Computed values

| Formula | Symmetry | System | Method | Remark | Result |
|---|---|---|---|---|---|
| amorphous oxide of Ga and Zn in the atomic ratio 5:1 | - | Ga atom (bonded to 4 O; 3.73 Å from the defect) at an O vacancy (charge 0; the missing O was bonded to 3 Ga; nearest metals Ga at 1.6 Å, Ga at 1.6 Å, Ga at 2.9 Å, Zn at 3.7 Å and Ga at 3.7 Å) | LAK on r2SCAN geometries | such values missed their lab check; a learned potential made the glass | ⁷¹Ga quadrupolar coupling constant C_Q 10.5 MHz |
| gas-phase oxidative addition of CH3OH to Ir(CH2CHCH2)(CO)3 to form IrH(CH2CHCH2)(CH3O)(CO)3 | - | - | transition-state theory with Eckart tunneling on ωB97M-V//ωB97X-D3(BJ) | this method missed its lab check on rates; may be far slower at low pressure | log10 per-collision reaction probability (HPL, 100 °C) -31.0; log10 per-collision reaction probability (HPL, 200 °C) -25.6; log10 per-collision reaction probability (HPL, 300 °C) -22.0; log10 per-collision reaction probability (HPL, 400 °C) -19.4 |
| 2-atom Al nanocluster on a single-layer 1T-SnS2 nanosheet | - | lowest form found, unreacted with the surface | rev-vdW-DF2 | the same calculation in r2SCAN+rVV10 missed its lab check; rests on an intact structure that is metastable against reacting with the surface | formation energy per atom relative to the bulk metal 0.64 eV; average binding energy per atom of the supported cluster, free-atom reference (positive = bound) 2.71 eV |
| β-Si3N4(10-10) with 4.5 NH2 and 4.5 NH per nm², after adsorbing 3.0 HF per nm² | - | reaction HF(g) → HF(surface, split or whole), 1.32 nm² cell | r2SCAN+rVV10 | not checked against measurements | mean ΔE_rxn from zero up to this coverage -1.57 eV; average reaction energy from 1.5 per nm² to this coverage -1.53 eV |
| amorphous oxide of Ga and Zn in the atomic ratio 1:5 | - | O atom (neighbours Zn at 1.98 Å (which has 4 O), Zn at 1.98 Å (4 O), Zn at 2.00 Å (4 O), Zn at 2.04 Å (4 O); 2.73 Å from the defect) at an O vacancy holding one H (charge +1; as H on metal; the missing O was bonded to 5 Zn; nearest metals Zn at 1.9 Å, Zn at 2.3 Å, Zn at 2.3 Å, Zn at 2.4 Å and Zn at 2.7 Å) | LAK on r2SCAN geometries | such values missed their lab check; a learned potential made the glass | electric quadrupole coupling constant C_Q of the O-17 nucleus -2.94 MHz; EFG asymmetry parameter η 0.48 |
| amorphous oxide of In and Zn in the atomic ratio 1:2 | - | O atom (bonded to 2 In and 2 Zn; 3.20 Å from the defect) at an O vacancy (charge +2; the missing O was bonded to 2 In and 1 Zn; nearest metals In at 2.1 Å, Zn at 2.2 Å, In at 2.3 Å, Zn at 2.6 Å and Zn at 3.2 Å) | HSE06 on r2SCAN geometries | such values missed their lab check; a learned potential made the glass | electric quadrupole coupling constant C_Q of the O-17 nucleus -4.42 MHz |
| unsupported (100) nanosheet comprising 8 cationic layers of t-Hf0.5Zr0.5O2 (P42/nmc) | - | indexed on a 3.6 × 3.6 × 5.2 Å cell, Hf and Zr in alternate planes, with 3 HF taken up on each face per 37 Å² cell | r2SCAN+rVV10 | not checked against measurements; it may have no barrier to the lower form; sensitive to the arrangement of H; only metastable | mean bond length of F bound to 1 cation (at the face with the lower vacuum level) 2.01 Å; mean Bader charge of F bound to 1 cation (at the face with the lower vacuum level) -0.75 e; mean d(M–F_2c) on the lower-E_vac face 2.16 Å; average QTAIM atomic charge of F coordinated to 2 cations at the surface with the lower vacuum level -0.80 e; mean d(M–O_3c) on the lower-E_vac face 2.07 Å; average QTAIM atomic charge of O coordinated to 3 cations at the surface with the lower vacuum level -1.29 e |
| TiN/o-HfO2/TiN stack in short circuit ((001)-oriented Pca2_1 film, Ti-terminated (111) electrodes) | - | 8 cation planes thick, rock-salt TiN strained to fit the film, abrupt single-domain model, polarization counted from cubic fluorite, with 1/2 O added for each outermost cation at its top interface, polarized toward the top interface | PBEsol with a finer k-mesh on r2SCAN+rVV10 geometries | the same calculation in HSE06 missed its lab check | n-type Schottky barrier with polarisation pointing away from the interface 0.92 eV; electron barrier height for polarization directed toward the interface 0.77 eV; p-type Schottky barrier with polarisation pointing away from the interface 3.45 eV; EF − EV at the interface that the polarisation points towards 3.60 eV |
| amorphous Ga2O3 (a-Ga2O3) | - | O atom (bonded to 3 Ga; 3.05 Å from the defect) at interstitial H (charge -1; as a hydroxyl; nearest metals Ga at 2.4 Å, Ga at 2.4 Å, Ga at 2.9 Å, Ga at 3.3 Å and Ga at 3.4 Å) | r²SCAN | such values missed their lab check; a learned potential made the glass; metals trap two of the electrons; includes a lasting rearrangement of the glass | electric quadrupole coupling constant C_Q of the O-17 nucleus 5.59 MHz; EFG asymmetry parameter η 0.10 |
| W | Im-3m | periodically ordered alloy containing 1 Ge_W per 16 W lattice sites, neutral W15Ge cell of symmetry Pm-3m, in tension along [100], other stresses relaxed | r²SCAN | - | volume change at 15% tensile strain 4.2 %; volume change at 16.2% tensile strain 4.3 %; volume change at 17.5% tensile strain 4.3 % |
| amorphous InGaZnO4 | - | Zn atom (bonded to 4 O; 3.65 Å from the defect) at an O vacancy holding one H (charge -1; as H on metal; the missing O was bonded to 2 Ga and 1 Zn; nearest metals Ga at 1.5 Å, Ga at 1.5 Å, Zn at 2.0 Å, Zn at 3.8 Å and In at 3.8 Å) | r²SCAN | not checked against measurements; a learned potential made the glass; metals trap two of the electrons, and in HSE06 such forms are almost never as stable as charge +1; without the cell's charged background, about 0.2 eV higher per unit of positive charge; with the core hole its sign may differ | initial-state chemical shift of the Zn 1s binding energy from its mean in the defect-free film -0.19 eV; initial-state ΔBE(Zn 1s) vs. the same atom without the defect -0.07 eV |
| clean GaN(10-10) surface | - | Pt atom (bonded to 4 C, and to N of the surface) of intact adsorbed Pt(MeCp)Me3, coverage 1.01 per nm² | PBEsol ΔSCF on r2SCAN+rVV10 geometries | its lab check passed, but had no case like this; partly dissociated, with a bond stretched by over 18%; its calibration, in a metal, may not carry over; at best metastable, as a reacted form is lower; less sure for a transition metal in a compound | binding energy Eb of the platinum 4f7/2 level with respect to the vacuum level of the surface without adsorbates (calibrated to one measured line) 78.30 eV |
| Mg-substituted bare GaN(10-10) (single Mg, nearest same-type top-layer site not bonded to the reaction site) | - | reaction NH3(g) → NH2* + H* (dissociative adsorption; NH2 goes to the Ga atom and H to the N atom) at two bonded surface atoms (bare Ga and bare N), 1.32 nm² cell | r2SCAN+rVV10 | not checked against measurements | reaction energy ΔE, separated reactants → product -2.39 eV |
| diamond cubic Si | - | Au–In complex (Au_Si–In_Si), charge -1, spin 1/2, about Cs symmetry, nucleus: Si with 4 Si at 2.35 to 2.37 Å, 2.36 Å from the atom with the most spin, mean of 2 alike | HSE06 | the isotropic part lacks core polarization | eigenvalue of A(²⁹Si) closest to zero -9.69 MHz; middle principal silicon-29 HFC value by magnitude -10.9 MHz; largest-magnitude principal component of A(²⁹Si) -21.4 MHz |
| PH3 adsorbed on bare tetragonal W2N(001), of the β-Mo2N type | - | coverage 0.68 per nm², intact | RPBE | the surface is metastable, as it has a lower form; at best metastable, as a reacted form is lower in r2SCAN+rVV10 | shortest P_ads–W_surf bond distance 2.50 Å |
| low-density amorphous SiO2 with a single Ga interstitial | - | charge +1, Fermi level at mid-gap, mean over cells' lowest sites | r²SCAN | not checked against measurements; the glass is a bond-switching model | incorporation energy with respect to bulk Ga 1.12 eV; solution energy (atomic Ga reference) -1.71 eV |
| reaction N2H4* → 2 NH2* on Ru(10-15) precovered with 1.2 chd per nm² | - | 1.69 nm² cell, chd: 1,3-cyclohexadiene | RPBE//rev-vdW-DF2 | - | transition-state energy relative to the adsorbed reactant 0.21 eV; transition-state energy relative to the separately adsorbed products 2.66 eV |
| N dangling bond (backed by three Ga) near the interface of SiO2 on the polar faces of GaN | - | 0.9 Å into the GaN from interface 2, the N face, (000-1), of GaN against SiO2, total charge 0, reaction: N-H + H′2 → N-H′ + HH′ | HSE06 | one path at one site in one model; an end point may not be fully relaxed; not checked against measurements | E_rel of the initial state (ref. charge-neutral passivated site alone and free H2) 0.04 eV; E(TS) w.r.t. isolated passivated site (q = 0) + gas-phase H2 2.52 eV; energy of the final state with respect to the neutral passivated site alone and a free H2 molecule 0.04 eV |
| nitrogen vacancy near the Si3N4/GaN(1-100) interface | - | 1.3 Å into the amorphous Si3N4 from interface 2, at a site bonded to 3 Si | TASK | one site in one model; the defect moves or rebonds away from this site; not converged with the cell's size; the same calculation in HSE06 missed its lab check | effective correlation energy U (negative for negative-U behavior), charge state +2 -0.24 eV; effective correlation energy U (negative for negative-U behavior), charge state +1 2.41 eV |
| Co(0001) with a terrace F coverage of 1.2 nm⁻² | - | etch step *Co + *F → CoF(g) (the Co is an adatom, and takes F from the terrace), 0.84 nm² cell | RPBE//r2SCAN+rVV10 | not checked against measurements | surface reaction energy before product desorption -0.15 eV |
| P21/c monoclinic Hf0.5Zr0.5O2 with cation-site La (6.25%) and anion-site Cl (3.12%) | - | stress-free, one quasi-random Hf15Zr15La2O62Cl2 cell | PBEsol | not checked against measurements | mean electronic dielectric constant 5.20 |
| a-Al2O3/a-In3GaZn2O8 stack | - | O atom (bonded to 1 Al at 1.76 Å and 2 In at 2.06 to 2.09 Å; 2.9 Å from the defect's centre; 2.2 Å into the amorphous In3GaZn2O8 from the interface) at an O vacancy with added S (charge 0; 0.4 Å into the amorphous Al2O3 from the interface) in a stack | HSE06 ΔSCF | atoms' shifts narrowly missed their lab check; one small model of the interface; includes a wider rearrangement of the stack | O 1s core-level shift (CLS) referenced to the same atom in the defect-free cell 0.50 eV |
| Ru1 Si1 | Pm-3m | Ar bound to the Ru vacancy, Ar next to 8 Si and 6 Ru | r²SCAN | - | partial charge on argon from Bader analysis -0.28 e; volume of the Ar atom's Bader basin 13.5 Å3 |
| amorphous In-Zn oxide (In:Zn = 5:1) | - | O atom (bonded to 3 In and 1 Zn; 3.54 Å from the defect) at an O vacancy holding two H (charge 0; as two H on metals; the missing O was bonded to 3 In; nearest metals In at 2.0 Å, In at 2.1 Å, In at 2.2 Å, In at 3.3 Å and Zn at 3.3 Å) | r²SCAN | not checked against measurements; a learned potential made the glass; with the core hole its sign may differ | initial-state chemical shift of the O 1s binding energy from its mean in the defect-free film 0.14 eV; initial-state ΔBE(O 1s) vs. the same atom without the defect -0.46 eV |